Simulation summary

Within band alignment in G0W0 (on r2SCAN's bands), a (110)-oriented chalcopyrite cadmium silicon arsenide surface (space group I-42d, #122) is found to have a quasiparticle ionisation energy (IE) from G_0W_0 of 5.75 eV, a G0W0 electron affinity of 4.17 eV, a conduction-band margin for H₂ generation at pH 7 from one-shot GW of -0.14 eV, a depth of the G₀W₀ valence band maximum below the water oxidation level at pH 7 of 0.50 eV and a min(HER margin, OER margin) at pH = 7 (G0W0, lowest-energy facet) of -0.14 eV. Measurements on CdSiAs2 (chalcopyrite, I-42d) find an electron affinity of 3.85 eV.
The (111) surface of antiperovskite Ca3BiN (space group Pm-3m) (against: InP) was studied in band alignment in G0W0 (on r2SCAN's bands), where its quasiparticle ionisation energy (IE) from G_0W_0 equals 4.33 eV, its G0W0 electron affinity equals 2.94 eV, its G0W0 conduction band offset relative to InP equals 1.59 eV, its G₀W₀ VBO for holes coming from InP equals -1.65 eV and its minimum carrier injection barrier from InP in G0W0 equals -1.65 eV.
The (11-20) surface of CdAlSbTe (space group R3m) was studied in band alignment in G0W0 (on r2SCAN's bands), where its quasiparticle ionisation energy (IE) from G_0W_0 equals 5.90 eV, its G0W0 electron affinity equals 4.03 eV, its conduction-band margin for H₂ generation at pH 7 from one-shot GW equals -0.01 eV, its depth of the G₀W₀ valence band maximum below the water oxidation level at pH 7 equals 0.65 eV and its min(HER margin, OER margin) at pH = 7 (G0W0, lowest-energy facet) equals -0.01 eV.
a (021)-oriented AgCd<sub>3</sub>InS<sub>5</sub> surface (space group P1, #1) was studied in band alignment in G0W0 (on r2SCAN's bands) (remark: a learned potential puts a cut that couldn't be used 0.07 J/m² lower), where its quasiparticle ionisation energy (IE) from G_0W_0 equals 6.94 eV and its E<sub>vac</sub> − E<sub>CBM</sub> (G0W0, most stable face) equals 4.98 eV.
a LiNO2·H2O(1 0 0) slab (space group #14) was studied in band alignment in G0W0 (on r2SCAN's bands), where its quasiparticle ionisation energy (IE) from G_0W_0 equals 8.92 eV and its E<sub>vac</sub> − E<sub>CBM</sub> (G0W0, most stable face) equals 1.45 eV.
a (001)-oriented calcium ferrite-type strontium indate surface was studied in G0W0 from r2SCAN, with the vacuum from r2SCAN, where its quasiparticle ionisation energy (IE) from G_0W_0 equals 7.13 eV and its G0W0 electron affinity equals 3.27 eV.
Within band alignment in G0W0 (on r2SCAN's bands), a (132)-oriented Be<sub>4</sub>CdTe<sub>5</sub> surface (space group I-4, #82) is found to have a quasiparticle ionisation energy (IE) from G_0W_0 of 6.40 eV and an E<sub>vac</sub> − E<sub>CBM</sub> (G0W0, most stable face) of 3.06 eV.
Within band alignment in G0W0 (on r2SCAN's bands), a (110)-oriented Cd<sub>3</sub>HgTe<sub>4</sub> surface (space group I-42m, #121) is found to have a quasiparticle ionisation energy (IE) from G_0W_0 of 6.12 eV and an E<sub>vac</sub> − E<sub>CBM</sub> (G0W0, most stable face) of 4.85 eV.
a (001)-oriented B<sub>2</sub>C<sub>2</sub>Mg surface (space group Pnnm, #58) was studied in band alignment in G0W0 (on r2SCAN's bands), where its quasiparticle ionisation energy (IE) from G_0W_0 equals 5.51 eV and its G0W0 electron affinity equals 3.15 eV.
The (111) surface of ZnIn2SnO6 (space group Ibca) was studied in band alignment in G0W0 (on r2SCAN's bands), where its quasiparticle ionisation energy (IE) from G_0W_0 equals 8.13 eV.
Within band alignment in G0W0 (on r2SCAN's bands), the (010) surface of Zn3PI2Br (space group Pm) is found to have a quasiparticle ionisation energy (IE) from G_0W_0 of 6.72 eV and an E<sub>vac</sub> − E<sub>CBM</sub> (G0W0, most stable face) of 3.60 eV.
Within band alignment in G0W0 (on r2SCAN's bands), the (100) surface of CdZn4Se4S (space group Imm2) is found to have a quasiparticle ionisation energy (IE) from G_0W_0 of 6.93 eV and a G0W0 electron affinity of 4.31 eV.
Within G0W0 from r2SCAN, with the vacuum from r2SCAN, a (010)-oriented wurtzite-derived magnesium germanium nitride surface (against: GaN) is found to have a quasiparticle ionisation energy (IE) from G_0W_0 of 7.05 eV and a G0W0 electron affinity of 2.42 eV.
a (010)-oriented Ba<sub>2</sub>O<sub>7</sub>Ta<sub>2</sub> surface (space group Cmcm, #63) (atoms: as cut) was studied in band alignment in G0W0 (on r2SCAN's bands), where its quasiparticle ionisation energy (IE) from G_0W_0 equals 6.93 eV and its G0W0 electron affinity equals 2.00 eV.
Within band alignment in G0W0 (on r2SCAN's bands), the (110) surface of CdZn3S4 (space group P-43m) is found to have a quasiparticle ionisation energy (IE) from G_0W_0 of 7.26 eV, a G0W0 electron affinity of 4.00 eV, a conduction-band margin for H₂ generation at pH 7 from one-shot GW of 0.02 eV, a depth of the G₀W₀ valence band maximum below the water oxidation level at pH 7 of 2.01 eV and a min(HER margin, OER margin) at pH = 7 (G0W0, lowest-energy facet) of 0.02 eV.
Within band alignment in G0W0 (on r2SCAN's bands), the (10-2) surface of K2Ga4O7 (space group P21/c) is found to have a quasiparticle ionisation energy (IE) from G_0W_0 of 8.41 eV and an E<sub>vac</sub> − E<sub>CBM</sub> (G0W0, most stable face) of 3.03 eV.